Simulation summary

rhombohedral Al1 In1 Se3 [R32, No. 155] / MACE-MPA-0 (machine-learned potential) / average volume per atom: 24 Å³ per atom
tetragonal Cu1 Pt1 S1 Te1 [I-4m2, No. 119] / SevenNet-l3i5 (machine-learned potential) / average volume per atom: 19 Å³ per atom